β-gallium oxide (C2/m), complex formed by chlorine at the oxygen position and lithium at the gallium position by DFT-HSE06 (remark: the host may rearrange around Cl_O–Li_Ga(+2); shallow levels aren't counted) => highest stable charge state 2 e
4H-silicon carbide (P63mc), complex formed by phosphorus at the carbon position and a silicon vacancy defect by DFT-HSE06 (remark: P_C–v_Si(0) can rearrange into a lower defect; P_C–v_Si can rearrange into a lower defect; shallow levels aren't counted) => highest stable charge state 0 e
α-SnO (P4/nmm), Ga on Sn's site next to N on O's site by DFT-HSE06 (remark: shallow levels aren't counted) => highest stable charge state 0 e, q_min (most negative stable charge) -2 e
2H-aluminum nitride, complex formed by sulfur at the nitrogen position and scandium at the aluminum position by DFT-HSE06 (remark: shallow levels aren't counted) => highest stable charge state 1 e, q_min (most negative stable charge) 0 e
quartz (silica) (P3221), complex formed by aluminum at the silicon position and nitrogen at the oxygen position by DFT-HSE06 (remark: the host may rearrange around Al_Si–N_O(+2); shallow levels aren't counted) => highest stable charge state 2 e
sinoite (disilicon dinitride oxide), complex formed by boron at the silicon position and boron at the silicon position by DFT-HSE06 (remark: the host may rearrange around B_Si–B_Si(+1); shallow levels aren't counted) => highest stable charge state 1 e
cubic Sc2O3 (Ia-3), Al on Sc's site by DFT-HSE06 (remark: shallow levels aren't counted) => highest stable charge state 1 e, q_min (most negative stable charge) -1 e
molybdenite (molybdenum disulfide) (P63/mmc), complex formed by nitrogen at the sulfur position and a molybdenum vacancy defect by DFT-HSE06 (remark: N_S–v_Mo can rearrange into a lower defect; shallow levels aren't counted) => highest stable charge state 0 e
theta-Al2O3 (C2/m), Hf on Al's site next to interstitial H by DFT-HSE06 (remark: shallow levels aren't counted) => highest stable charge state 2 e, q_min (most negative stable charge) -2 e
wurtzite gallium nitride, complex formed by manganese at the gallium position and oxygen at the nitrogen position by DFT-HSE06 (remark: shallow levels aren't counted) => highest stable charge state 2 e, q_min (most negative stable charge) 0 e
bixbyite indium oxide (Ia-3), complex formed by carbon at the oxygen position and interstitial hydrogen by DFT-HSE06 (remark: C_O–H_i(+7) may not be converged; shallow levels aren't counted) => highest stable charge state 7 e
zinc-blende GaAs (F-43m), N on As's site next to S on As's site by DFT-HSE06 (remark: shallow levels aren't counted) => highest stable charge state 1 e
wurtzite BeO (P63mc), F on O's site next to F on O's site by DFT-HSE06 (remark: shallow levels aren't counted) => highest stable charge state 2 e
3C-gallium phosphide, complex formed by nitrogen at the phosphorus position and silicon at the gallium position by DFT-HSE06 (remark: shallow levels aren't counted) => highest stable charge state 1 e, q_min (most negative stable charge) -1 e
β-silicon nitride, complex formed by carbon at the silicon position and hafnium at the silicon position by DFT-HSE06 (remark: shallow levels aren't counted) => highest stable charge state 1 e
alpha-quartz germanium dioxide, complex formed by a germanium vacancy defect and interstitial hydrogen by DFT-HSE06 (remark: v_Ge–H_i(+1) can rearrange into a lower defect; v_Ge–H_i can rearrange into a lower defect; shallow levels aren't counted) => highest stable charge state 1 e